First-principles data

With r²SCAN, we obtain for the (0001) surface of Mn2Pd4AlSn [R-3m] a surface energy of 1.34 J/m2.